According to r2SCAN+rVV10, a shorted capacitor of polar (Pca21) Hf0.5Zr0.5O2 (001) on Ti-ended TiN(111) and under RuAl(110) (8 cation planes thick, ordered alloy, rock-salt TiN and CsCl-type RuAl strained to fit the film, abrupt single-domain model, polarization counted from cubic fluorite, polarized toward the top interface, at the interface that the polarization points toward) (remark: not checked against measurements; the film reconstructed here) has an areal density of O(film)–Al(electrode) contacts of 5.0 per nm², a minimum d(O–Al) across the interface (film O, electrode Al) of 1.82 Å, a mean separation of film O and electrode Al atoms in contact across the interface of 1.94 Å, an areal density of O(film)–Ru(electrode) contacts of 5.0 per nm², a minimum d(O–Ru) across the interface (film O, electrode Ru) of 2.19 Å and a mean separation of film O and electrode Ru atoms in contact across the interface of 2.25 Å. At the r2SCAN+rVV10 level, a short-circuited stack of SrO-terminated SrRuO3(001) bottom electrode, tetragonal P4mm BaTiO3 (001) film and Al(001) top electrode (17 cation planes thick, ending in TiO2, cubic perovskite SrRuO3 and fcc Al strained to fit the film, abrupt single-domain model, polarized away from the top interface, at the interface that the polarization points away from) (remark: not checked against measurements; an electrode reconstructed) shows an areal density of O(film)–Al(electrode) contacts of 12.7 per nm², a minimum d(O–Al) across the interface (film O, electrode Al) of 1.87 Å, a mean separation of film O and electrode Al atoms in contact across the interface of 1.87 Å, an areal density of Ti(film)–Al(electrode) contacts of 25.4 per nm², a minimum d(Ti–Al) across the interface (film Ti, electrode Al) of 2.91 Å and a mean separation of film Ti and electrode Al atoms in contact across the interface of 2.91 Å.